Simulation summary

Compound, System, Method, Remark, Result
CH₃OH* → CH₃O* + H* on Ru(10-15) precovered with 8.9 O/nm², 1.35 nm² cell, harmonic transition-state theory on optB88-vdW//rev-vdW-DF2, "the same calculation in rev-vdW-DF2 missed its lab check on clean surfaces' barriers; the layer rearranges into a higher form than its reference, and a lower one may exist; the search may have missed a lower arrangement of the layer", "lg(k_fwd/s⁻¹) at 200 °C 0.4; lg(k_fwd/s⁻¹) at 300 °C 2.7; lg(k_fwd/s⁻¹) at 400 °C 4.3; 300 °C reverse rate constant per site at unit coverages, log10(k/s⁻¹) 4.9"
reaction AlH2(hfac)* → AlH2* + hfac* on Al/Cu-terminated η2-CuAl(001) (axes b < c < a), hfac: hexafluoroacetylacetonate, harmonic transition-state theory on optB88-vdW//rev-vdW-DF2, "the same calculation in rev-vdW-DF2 missed its lab check on barriers; only an estimate, as no saddle converged", "lg(k_fwd/s⁻¹) at 200 °C 0.5; lg(k_fwd/s⁻¹) at 300 °C 2.8; lg(k_fwd/s⁻¹) at 400 °C 4.4; 300 °C reverse rate constant per site at unit coverages, log10(k/s⁻¹) 9.0; log10 of the reactive sticking coefficient at 300 °C 0.0"